Simulation summary

vdW-DF-C09 gives Zn₂SSe [Cm, #8] a ΔHf of -0.74 eV per atom.
PBE gives AlGaNAs [P3m1, #156] a ΔHf of -0.23 eV per atom.
PET-OMat-S (machine-learned potential) predicts that YZr2Ni3Al3 [Cm] has a ΔHf of -0.63 eV per atom.
PBEsol gives Y₂Sc₄InN₇ (yttrium scandium indium nitride) [I4mm, #107] a ΔHf of -1.65 eV per atom.
SCAN gives TaS₄ (tantalum sulfide) [P4/mcc, #124] a ΔHf of -0.64 eV per atom.
r2SCAN predicts that HfTaTi₂O₈ (hafnium tantalum titanium oxide) [Pmmm, #47] has a ΔHf of -3.35 eV per atom.
PBE gives TiNiSi₄ (titanium nickel silicide) [R-3m, #166] (remark: doubtful: it includes the strain energy of another functional's geometry) a ΔHf of -0.34 eV per atom.
r2SCAN predicts that ScBiAl₂O₆ (scandium bismuth aluminum oxide) [R3, #146] (remark: doubtful: it includes the strain energy of another functional's geometry) has a ΔHf of -2.91 eV per atom.